In3Sn (space group I4/mmm) by optB88-vdW (remark: doubtful: it includes the strain energy of another functional's geometry) -> enthalpy of formation 0.05 eV per atom
Sr2OTe (space group Cmcm), (100) surface, 10.6 Å film by DFT (PBEsol) -> conduction band minimum below the vacuum level 2.22 eV
VTe2H (space group R3m), freestanding sheet, thickness of 2 layers by r2SCAN meta-GGA -> ionization potential (IP) 5.05 eV
MgNi2AsO6 (space group R3), Mg_i^{×} center, 40-atom cell, μi = μi(pure element) by DFT-LDA (remark: doubtful: it includes the strain energy of another functional's geometry) -> ΔEf -2.56 eV
MoSi2, film, in (101) orientation,, about 12 Å thick, with arsenic in place of the outermost silicon by PBEsol+SOC -> density of states within about 0.2 eV of the Fermi energy 0.223 states/eV per atom
Ga3AlN4 (space group R3m), neutral Ga vacancy (site 3 of 3), 32-atom cell by DFT (PBEsol) (remark: doubtful) -> computed largest energy gap near the Fermi level 0.916 eV; vs experimental value: Al0.25Ga0.75N (alloy, amorphous): optical gap 4.1 eV (film, from transmission cutoff near 300 nm, UV-visible transmission)
wurtzite MgSe, Si_Se center, 1 of 36 replaced by SOGGA (remark: doubtful: it includes the strain energy of another functional's geometry) -> ΔE_sub 5.29 eV
In3Te (space group R-3m), H_i^{×} center, 28-atom cell, μi = μi(pure element) by r2SCAN meta-GGA -> ΔEf 1.01 eV